Simulation summary

water-solvated [WO2(H3SiO4)(OH)(H2O)2] complex, distorted octahedral, singlet, ligand bound by 1 O, protonated at O ×3; ligand, in any protonation state: silicate
functional: ωB97M-V/SMD//B3LYP-D4 with no outer waters
W–O(ligand) Wiberg bond index: 0.68
smallest W–O(oxo) WBI: 1.64
greatest Wiberg BO of any W–oxo bond: 1.68
Wiberg bond order of the W–hydroxide bond: 0.78
lowest W–OH2 Wiberg bond index: 0.18
W–H₂O Wiberg bond order (highest value): 0.23